Crystal  Symmetry  Method  Result  lab value
AgF₂ (silver(II) fluoride)  I4/mcm, No. 140  DFT-r2SCAN  shear modulus 18.2 GPa; Young's modulus (Y) 49.9 GPa; Poisson's ratio (μ) 0.37; ρ 5.85 g/cm^3; modulus of hydrostatic compression 62.5 GPa; elastic anisotropy (universal index) 0.21  AgF2 (orthorhombic, Pbca): density 5.942 g/cm³
Ba₃Sn₂Sb₂  C2/m, No. 12  r2SCAN+rVV10  computed minimum direct band gap 0.06 eV; computed energy gap including spin-orbit interaction 0.00 eV  -
PdPt₁₄Zn  Amm2, No. 38  DFT-r2SCAN  palladium 4d occupation number per atom 9.3; occupied Pd 4d band center relative to the Fermi level -2.90 eV; platinum 5d occupation number per atom 9.0; occupied Pt 5d band center relative to the Fermi level -3.37 eV; zinc 3d occupation number per atom 10; occupied Zn 3d band center relative to the Fermi level -7.19 eV  -
C₆H₁₈Cl₃InO₃S₃  P1̄, No. 2  r2SCAN+rVV10  carbon 2p occupation number per atom 3.4; occupied C 2p band center relative to the valence band maximum -4.81 eV; oxygen 2p occupation number per atom 4.8; occupied O 2p band center relative to the valence band maximum -3.01 eV; sulfur 3p occupation number per atom 2.7; occupied S 3p band center relative to the valence band maximum -4.27 eV  -
CuFeBr₃Cl  P1, No. 1  r2SCAN+U+rVV10  average electron effective mass 29.00 mₑ  -
Ca₃BiTe  Cmce, No. 64  r2SCAN+rVV10  mean net atomic charge of Ca from Bader analysis 1.34 e; mean net atomic charge of Bi from Bader analysis -2.04 e; mean net atomic charge of Te from Bader analysis -1.59 e  -
Ta₂SiH  I4/mcm, No. 140  DFT-r2SCAN  volume-normalised absorption cross-section of a small spherical particle in water over 400–700 nm 11 μm²/μm³; volume-normalised absorption cross-section of a small spherical particle in water over 700–1350 nm 6.0 μm²/μm³  -
La₄CoPd  C2/c, No. 15  DFT-r2SCAN  lanthanum 5d occupation number per atom 2.2; occupied La 5d band center relative to the Fermi level -1.51 eV; lanthanum 4f occupation number per atom 0.2; occupied La 4f band center relative to the Fermi level -1.55 eV; cobalt 3d occupation number per atom 7.9; occupied Co 3d band center relative to the Fermi level -1.87 eV  -
GdIrGe₂  Immm, No. 71  DFT-r2SCAN  D(EF) 0.30 per eV per atom  -
Rh5AgZn6  Immm  DFT-r2SCAN  incompressibility 179 GPa  -
Fe₂AlSi  P4/mmm, No. 123  DFT-r2SCAN  Vzz at the Fe nucleus -1.29 ×10²¹ V/m²; Fe quadrupolar asymmetry parameter ηQ 0.24; Vzz at the Al nucleus -1.05 ×10²¹ V/m²; Al quadrupolar asymmetry parameter ηQ 0.00; absolute value of eQV_zz/h at the aluminum nucleus 3.74 MHz; highest pure quadrupole resonance frequency of aluminum 1.12 MHz  -
Na₃MnNp₂Se₆  C2/m, No. 12  DFT-HSE06  computed energy gap 1.46 eV  -